GaBAsP (space group R3m) was studied in rev-vdW-DF2, where its ΔH$_f$ equals -0.11 eV per atom.
Within DFT-r2SCAN, Li$_2$Pt (space group P6/mmm) is found to have a ΔH$_f$ of -0.55 eV per atom.
HfSnSiGeO$_8$ (space group Cm) was studied in vdW-DF (remark: doubtful: it includes the strain energy of another functional's geometry), where its ΔH$_f$ equals -2.31 eV per atom.
Within DFT-PBE, TaGeSi (space group I4mm) (remark: doubtful: it includes the strain energy of another functional's geometry) is found to have a ΔH$_f$ of -0.26 eV per atom.
AuGaBr$_4$ (space group Cmmm) was studied in PBE+D3(BJ), where its ΔH$_f$ equals -0.57 eV per atom.
orthorhombic lanthanum tantalate was studied in SevenNet-0 (machine-learned potential), where its ΔH$_f$ equals -3.29 eV per atom.
GeSiO4 (space group P-421m) was studied in r²SCAN+D3(BJ)-ATM, where its ΔH$_f$ equals -2.37 eV per atom.
Within MACE-MPA-0 (machine-learned potential), ZnSnSe$_2$ (space group Pm) is found to have a ΔH$_f$ of -0.47 eV per atom.
Within PBE+U, Li$_2$CaVF$_8$ (space group I$\bar{4}$) is found to have a ΔH$_f$ of -3.35 eV per atom.
Within DFT-PBEsol, CdMg2CuO4 (space group Pm) is found to have a ΔH$_f$ of -1.65 eV per atom.
Within DFT (LDA), NiMo (space group P4/mmm) (remark: doubtful: it includes the strain energy of another functional's geometry) is found to have a ΔH$_f$ of 0.00 eV per atom.
Within DFT-r2SCAN, TiSi$_3$O$_8$ (space group C2/m) is found to have a ΔH$_f$ of -2.93 eV per atom.
MoSSe (space group P-3m1) was studied in PET-MAD-S 1.6+D3(BJ) (machine-learned potential), where its ΔH$_f$ equals -0.90 eV per atom.
Al$_2$NAs (space group Pmn2$_1$) was studied in DFT-PBE, where its ΔH$_f$ equals -0.70 eV per atom.
Within SevenNet-l3i5 (machine-learned potential), SnGe3Si2N8 (space group Pm) is found to have a ΔH$_f$ of -0.28 eV per atom.
Within rev-vdW-DF2, ordered Sr$_{0.5}$Ca$_{0.5}$Br$_2$ (space group P4/nmm) is found to have a ΔH$_f$ of -2.14 eV per atom.
HfZr3O8 (space group P-4m2) was studied in PW91, where its ΔH$_f$ equals -3.49 eV per atom.
Within r²SCAN+rVV10, Hf$_2$WSiO$_8$ (space group R3m) (remark: doubtful: it includes the strain energy of another functional's geometry) is found to have a ΔH$_f$ of -2.76 eV per atom.
Within vdW-DF-cx, MoReTe4 (space group P-6m2) (remark: doubtful: it includes the strain energy of another functional's geometry) is found to have a ΔH$_f$ of 0.04 eV per atom.
Within DFT-PBEsol, breathing pyrochlore CuGaCr$_4$S$_8$ (remark: doubtful: it includes the strain energy of another functional's geometry) is found to have a ΔH$_f$ of -0.69 eV per atom.
V$_2$MoO$_6$ (space group P4$_2$/mnm) was studied in DFT-r2SCAN (remark: doubtful: it includes the strain energy of another functional's geometry), where its ΔH$_f$ equals -2.43 eV per atom.
Na$_4$TiSiF$_{12}$ (space group R$\bar{3}$m) was studied in DFT-PBEsol, where its ΔH$_f$ equals -3.05 eV per atom.
Ir$_2$Ni$_6$GeSi$_7$ (space group Pm) was studied in DFT-r2SCAN, where its ΔH$_f$ equals -0.51 eV per atom.
Within DFT-PBE, Ti3W2Al11 (space group P4mm) is found to have a ΔH$_f$ of -0.28 eV per atom.
lithium hexafluoroarsenate (space group R$\bar{3}$) was studied in PET-MAD-S 1.6 (machine-learned potential), where its ΔH$_f$ equals -2.50 eV per atom.
CoRhNi$_2$Cu$_2$ (space group Pmm2) was studied in PET-OMat-S (machine-learned potential), where its ΔH$_f$ equals 0.09 eV per atom.
chromium disilicide (space group I4/mmm) was studied in DFT-PBE, where its ΔH$_f$ equals -0.37 eV per atom. Experiment gives CrSi2 (hexagonal, P6222) a formation enthalpy of -100.5 kJ/mol, or -0.3472 eV/atom (298 K).
ZnIn$_2$S$_2$Se$_2$ (space group Cmm2) was studied in DFT-r2SCAN (remark: doubtful: it includes the strain energy of another functional's geometry), where its ΔH$_f$ equals -0.78 eV per atom.
Within DFT-PBE, Ti$_2$ScAlO$_6$ (space group P4/mmm) is found to have a ΔH$_f$ of -2.10 eV per atom.
Within PET-OMat-S (machine-learned potential), Ge$_3$C (space group P$\bar{3}$m1) is found to have a ΔH$_f$ of 0.52 eV per atom.
In$_6$Se$_7$ (space group P2$_1$/m) was studied in DFT (LDA), where its ΔH$_f$ equals -0.49 eV per atom.
Within DFT (LDA), Cr2WMoN4 (space group P3m1) (P3m1 order with 4% unlike pairs) (remark: doubtful: it includes the strain energy of another functional's geometry) is found to have a ΔH$_f$ of -0.77 eV per atom.